{"compound": "In₅N₂P₃", "space_group": "Imm2, #44", "system": "(100) surface, 7.8 Å film", "method": "DFT-PBEsol", "E_vac − E_CBM [eV]": 4.38}